Computed values

Formula & Symmetry & System & Functional & Remark & Result \\
\hline
Cs3Au2Br & Immm & at 4 GPa & DFT-PBEsol & without LO-TO splitting & top optical phonon 132 cm-1 \\
RuNi7 & Fm-3m & - & DFT-HSE06 & - & lowest optical phonon at the zone centre (negative if imaginary) 137.0 cm⁻¹ \\